DFT results

Compound	Method	Remark	Result
non-crystalline Si0.59Al0.35Y0.06O1.093N0.468	r2SCAN	a learned potential made the glass	zero-frequency dielectric constant 7.55
non-crystalline 78.6La2O3-21.4SiO2 (mol%)	r²SCAN with HSE06's shift	a learned potential made the glass	calculated Tauc bandgap E_g 5.15 eV; real part of the refractive index at 633 nm 2.034
non-crystalline Sb25Ge5Se70	r²SCAN+rVV10	a learned potential made the glass	gravimetric density 4.905 g cm⁻³; elastic modulus 18.5 GPa; average bond length d_avg 2.557 Å; energy of formation -0.121 eV per atom
non-crystalline 33.8La2O3-49.6SiO2-16.5Al2O3 (mol%)	a learned potential	-	specific mass 4.479 g cm⁻³; number of atoms per unit volume 68.91 atoms/nm³; average cation coordination number 5.494
non-crystalline 35.2Ta2O5-59.2TiO2-5.6Nb2O5 (mol%)	r2SCAN	a learned potential made the glass	zero-frequency dielectric constant 22.2
non-crystalline 29Al2O3-38.7SiO2-32.3MgO (mol%)	r²SCAN with HSE06's shift	a learned potential made the glass	calculated Tauc bandgap E_g 5.74 eV; real part of the refractive index at 633 nm 1.603
non-crystalline 40.8Ta2O5-59.2TiO2 (mol%)	r²SCAN with HSE06's shift	a learned potential made the glass	calculated Tauc bandgap E_g 4.28 eV; real part of the refractive index at 633 nm 2.222
non-crystalline Hf0.9Lu0.1O1.016N0.623	r2SCAN	a learned potential made the glass	zero-frequency dielectric constant 21.4
amorphous La51Ti35Lu14 oxide	r²SCAN+rVV10	a learned potential made the glass	gravimetric density 5.952 g cm⁻³; elastic modulus 99.4 GPa; average cation coordination number 6.36; average bond length d_avg 2.296 Å; energy of formation -3.65 eV per atom
non-crystalline Si0.5Al0.43B0.07O1.453N0.198	r2SCAN	a learned potential made the glass	zero-frequency dielectric constant 5.77
amorphous Si50B44Na6 oxide	r²SCAN with HSE06's shift	a learned potential made the glass	calculated Tauc bandgap E_g 7.78 eV; real part of the refractive index at 633 nm 1.478
amorphous C67B28Si5 at 2.778 g/cm³	r²SCAN+rVV10	a learned potential made the glass	elastic modulus 405 GPa; average atomic coordination 3.77; average bond length d_avg 1.604 Å; energy of formation 0.472 eV per atom; scalar pressure 8.1 GPa